First-principles data

fluorinated bixbyite In₂O₃(111) slab with 3.4 F_bridge per nm² plus 4.5 adsorbed HF per nm², removal of one surface atom as InF3(g), 1.78 nm² surface cell
functional: rev-vdW-DF2//r²SCAN+rVV10
remark: not checked against measurements; a rebuilt layer, which a real surface needn't reach; an upper bound
lowest removal energy found among the sites, with any ligands supplied by the surface: 3.69 eV

AlN(0001) (0.75 ML NH₂ and 0.25 ML NH₃ filling the Al top sites) + 4.0 HF adsorbed per nm², removal of one surface atom as AlF3(g), 1.00 nm² surface cell
functional: RPBE//r²SCAN+rVV10
remark: not checked against measurements; an upper bound; the polar slab has an unscreened field
lowest removal energy found among the sites, with any ligands supplied by the surface: 6.44 eV

Mo(110) + 0.5 ML O (2×1, 3-fold hollow) + 3.6 F(ads) per nm², removal of one surface atom as MoOF4(g), 1.12 nm² surface cell
functional: RPBE//r²SCAN+rVV10
remark: not checked against measurements; an upper bound
lowest removal energy found among the sites, with any ligands supplied by the surface: 4.18 eV

initially bare Si0.5Ge0.5(100), with buckled dimers (p(2×2)), after adsorbing 3.3 Br per nm², removal of one surface atom as GeBr4(g), 1.23 nm² surface cell
functional: HSE06//r²SCAN+rVV10
remark: not checked against measurements; an upper bound; one random arrangement of the alloy
lowest removal energy found among the sites, with any ligands supplied by the surface: 6.07 eV

Ir(111), with a quarter layer of O in fcc hollows (2×2), removal of one surface atom as Ir(g), 1.02 nm² surface cell
functional: rev-vdW-DF2//r²SCAN+rVV10
remark: not checked against measurements; an upper bound
lowest removal energy found among the sites, with any ligands supplied by the surface: 8.60 eV

initially bare amorphous InGaZnO4, after adsorbing 6.0 HF per nm², removal of one surface atom as H2O(g), 1.16 nm² cell
functional: HSE06//r²SCAN+rVV10
remark: not checked against measurements; a rebuilt layer, which a real surface needn't reach; an upper bound; one patch of a glass that a learned potential made
lowest removal energy found among the sites, with any ligands supplied by the surface: 1.39 eV

wurtzite-type ZnO(0001) after fluorination to 5.6 bridge-bonded F nm⁻² and subsequent adsorption of 3.7 HF nm⁻², removal of one surface atom as ZnF2(g), 1.08 nm² surface cell
functional: RPBE//r²SCAN+rVV10
remark: not checked against measurements; a rebuilt layer, which a real surface needn't reach; an upper bound; the polar slab has an unscreened field
lowest removal energy found among the sites, with any ligands supplied by the surface: 2.36 eV

Si(111):Cl, one Cl on each top Si atom, after substituting F for 5.2 Cl per nm², removal of one surface atom as SiF4(g), 1.15 nm² surface cell
functional: rev-vdW-DF2//r²SCAN+rVV10
remark: not checked against measurements; an upper bound
lowest removal energy found among the sites, with any ligands supplied by the surface: 4.67 eV